With r2SCAN, we obtain for SnTe3 (P4/mmm, tetragonal) a ΔHf of -0.1 eV atom⁻¹.
Calculations on Ga2AsBi (I-42d, tetragonal) with r2SCAN+SOC (remark: doubtful: it includes the strain energy of another functional's geometry) yield a ΔHf of -0.2 eV atom⁻¹.